Calculated properties

With a mean-field microkinetic model on RPBE//rev-vdW-DF2 (worse than guessing on published processes), we obtain for thermal-mode ALD of Ni₂Al₃, step 1 Ni(PF₃)₄, step 2 AlH(CH₃)₂, on the Al-terminated Ni₂Al₃(101̄1) growth surface (doses: 10 Pa for 2 s then 100 Pa for 10 s, with 5 s purges) (remark: this model missed its lab check; the cycles deposit an excess of the co-reactant's metal; the co-reactant alone keeps depositing its own metal) a net Al gain per ALD cycle at a substrate temperature of 100 °C of 1300 atoms/nm² and a net Ni gain per ALD cycle at a substrate temperature of 100 °C of 0.00 atoms/nm².
Calculations on thermal ALD of IrAl on Al/Ir-terminated IrAl(110) from Ir(acac)3, then Al(N(CH3)2)3, then H2 (doses: 10 Pa for 2 s then 100 Pa for 10 s then 100 Pa for 10 s, with 5 s purges, acac: acetylacetonate) with a mean-field microkinetic model on r²SCAN+rVV10//rev-vdW-DF2 (worse than guessing on published processes) (remark: this model missed its lab check; the model has no sink for the precursor's carbon, so any that stays limits growth; no growth of IrAl, with solid Al2O3 favoured; that may be false, as this functional puts deposition too far uphill; not yet steady) yield a net Al gain per ALD cycle at a substrate temperature of 200 °C of 0.17 atoms/nm².
With a mean-field microkinetic model on RPBE//rev-vdW-DF2 (worse than guessing on published processes), we obtain for thermal ALD of CuAl2 on Al/Cu-terminated θ-CuAl2(101) from Cu(P(CH3)3)Cp, then Al(CH3)2Cl, then H2 (doses: 10 Pa for 2 s then 100 Pa for 10 s then 100 Pa for 10 s, with 5 s purges) (remark: this model missed its lab check; the precursor already loosens a ligand as it lands; the model has no sink for the precursor's carbon, so any that stays limits growth; saturation is unsure, as dense layers rebuild the surface; self-limited growth; the amount may depend on the film's assumed reach) a net Al gain per ALD cycle at a substrate temperature of 400 °C of 18 atoms/nm² and a net Cu gain per ALD cycle at a substrate temperature of 400 °C of 10 atoms/nm².
With a mean-field microkinetic model on rev-vdW-DF2 (worse than guessing on published processes), we obtain for thermal ALD of ZrAl3 on Al-terminated D023-ZrAl3(110) from ZrCpCl3, then Al(C2H5)3 (doses: 10 Pa for 2 s then 100 Pa for 10 s, with 5 s purges) (remark: this model missed its lab check; the model has no sink for the precursor's carbon, so any that stays limits growth; no growth of ZrAl3, with solid C favoured; that may be false, as this functional puts deposition too far uphill) a net Al gain per ALD cycle at a substrate temperature of 200 °C of 0.00 atoms/nm² and a net Zr gain per ALD cycle at a substrate temperature of 200 °C of 0.00 atoms/nm².
Calculations on thermal ALD of RuAl on Al/Ru-terminated RuAl(110) from [RuCl2(CO)3]2, then AlH3(N(CH3)3) (doses: 10 Pa for 2 s then 100 Pa for 10 s, with 5 s purges) with a mean-field microkinetic model on RPBE//rev-vdW-DF2 (worse than guessing on published processes) (remark: this model missed its lab check; growth from the precursor alone may be false; the model has no sink for the precursor's carbon, so any that stays limits growth; some by-products' volatility is assumed; unlimited, CVD-like growth from an endless supply of gas, off the film's composition, with solid C favoured; the amount may depend on the film's assumed reach; the co-reactant alone keeps depositing its own metal) yield a net Al gain per ALD cycle at a substrate temperature of 100 °C of 1400 atoms/nm², a net Ru gain per ALD cycle at a substrate temperature of 100 °C of 36 atoms/nm², a net Al gain per ALD cycle at a substrate temperature of 300 °C of 1.2e+07 atoms/nm², a net Ru gain per ALD cycle at a substrate temperature of 300 °C of 45 atoms/nm², a net Al gain per ALD cycle at a substrate temperature of 400 °C of 1.1e+07 atoms/nm² and a net Ru gain per ALD cycle at a substrate temperature of 400 °C of 42 atoms/nm².
With a mean-field microkinetic model on optB88-vdW//rev-vdW-DF2 (worse than guessing on published processes), we obtain for thermal-mode ALD of NiAl, step 1 Ni(CO)₄, step 2 Al(C₂H₅)₃, on the Al-terminated NiAl(100) growth surface (doses: 10 Pa for 2 s then 100 Pa for 10 s, with 5 s purges) (remark: this model missed its lab check; growth from the precursor alone may be false; the model has no sink for the precursor's carbon, so any that stays limits growth; saturation is unsure, as dense layers rebuild the surface; unlimited, CVD-like growth from an endless supply of gas, off the film's composition, with solid C favoured; the co-reactant alone keeps depositing its own metal; the precursor alone deposits more if its residues can form a compound; not yet steady) a net Al gain per ALD cycle at a substrate temperature of 200 °C of 14 atoms/nm² and a net Ni gain per ALD cycle at a substrate temperature of 200 °C of 5.2 atoms/nm².
With a mean-field microkinetic model on RPBE//rev-vdW-DF2 (worse than guessing on published processes), we obtain for thermal ALD of CuAl on Al/Cu-terminated η2-CuAl(001) (axes b < c < a) from [CuCl]3, then Al(CH3)2Cl, then H2 (doses: 10 Pa for 2 s then 100 Pa for 10 s then 100 Pa for 10 s, with 5 s purges) (remark: this model missed its lab check; growth may be false or begin too cold, as the functionals may put it too far downhill; growth from the precursor alone may be false; saturation is unsure, as dense layers rebuild the surface; self-limited growth, off the film's composition; the amount may depend on the film's assumed reach) a net Al gain per ALD cycle at a substrate temperature of 300 °C of 7.8 atoms/nm² and a net Cu gain per ALD cycle at a substrate temperature of 300 °C of 18 atoms/nm².
Calculations on thermal ALD of Al3Sc on Al/Sc-terminated Al3Sc(111) from ScCp2Cl, then Al(CH3CH(CH2)CH3)3 (doses: 10 Pa for 2 s then 100 Pa for 10 s, with 5 s purges) with a mean-field microkinetic model on r²SCAN+rVV10//rev-vdW-DF2 (worse than guessing on published processes) (remark: this model missed its lab check; the model has no sink for the precursor's carbon, so any that stays limits growth; the cycles deposit an excess of the co-reactant's metal, with solid C favoured; the co-reactant alone keeps depositing its own metal) yield a net Al gain per ALD cycle at a substrate temperature of 200 °C of 4.1 atoms/nm².